First-principles data

compound; space group; theory; result
triclinic Na4NiPoO6; P-1; r2SCAN+U; "mean Bader basin volume (Na) 7.9 Å³; mean Bader basin volume (Ni) 9.4 Å³; mean Bader basin volume (Po) 12.0 Å³; mean Bader basin volume (O) 15.0 Å³"
tetragonal Y2TaIr4Ge3; P-4m2; r2SCAN; "shear modulus 51.5 GPa; Young's modulus 141 GPa; Poisson ratio 0.37; density 12.3 g/cm³; hydrostatic bulk modulus 179 GPa; universal anisotropy index 0.41"
jokokuite (MnSO4·5H2O); -; HSE06; computed band gap 5.19 eV
triclinic C18H14O4; P-1; r2SCAN+rVV10; hole mass (at 4° from [1−10]) 16 m_e